We ran DFT (PBE) on Bi1 La1 O6 Sc2 in R32, no. 155 and found that its m_e* is 0.51 mₑ.
We ran DFT-LDA on Al2 O6 Pb1 Zr1 in P4/mmm, no. 123 and found that its m_e* is 0.69 mₑ.
When Al3 In1 N6 Sc2 in Amm2, no. 38 is calculated with DFT (PBE) (remark: doubtful), the m_e* is 0.32 mₑ.
We ran r²SCAN+D3(BJ) on WMo3S8 in Pmm2 (remark: doubtful) and found that its m_e* is 0.70 mₑ.
We ran revPBE on BST50 in P4/mmm, no. 123 and found that its m_e* is 0.57 mₑ.
We ran DFT (PBEsol) on Al2 Ga3 Sb5 in R3m, no. 160 and found that its m_e* is 0.03 mₑ.
When hafnium silicate in P2, no. 3 (-2.25% uniaxial strain along [010]) is calculated with DFT (PBEsol), the m_e* is 0.61 mₑ.
When Ge1 O8 Sn3 in Cmmm, no. 65 (-3% uniaxial strain along [001]) is calculated with DFT (PBE), the m_e* is 0.19 mₑ.
When Ge1 N8 Si5 in Pm, no. 6 (-4.5% biaxial strain in the (001) plane, other dimensions held) is calculated with GFN1-xTB (tight binding), the m_e* is 0.75 mₑ.
When Au1 Bi1 F1 N1 in P3m1, no. 156 is calculated with rev-vdW-DF2, the m_e* is 0.41 mₑ.
When YNbO4 in P-4m2 (at 20 GPa) is calculated with DFT (r2SCAN) (remark: doubtful), the m_e* is 0.65 mₑ.
When Al2 Lu1 O6 Y1 in I-42m, no. 121 is calculated with DFT (r2SCAN), the m_e* is 0.66 mₑ.
When α-sodium aluminate in R-3m, no. 166 (-1% uniaxial strain along [1-100]) is calculated with DFT (PBE), the m_e* is 0.39 mₑ.
When cesium peroxide in Immm, no. 71 (+3% uniaxial strain along [001], other dimensions held) is calculated with GLLB-SC, the m_e* is 0.74 mₑ.
When Ge1 O4 Sn1 in P2₁/c, no. 14 (+3% biaxial strain in the (001) plane) is calculated with DFT (PBE), the m_e* is 0.17 mₑ.
We ran DFT (r2SCAN) on LiNbO2 in P63/mmc (+3% biaxial strain in the (0001) plane, other dimensions held) (remark: doubtful) and found that its m_e* is 0.73 mₑ.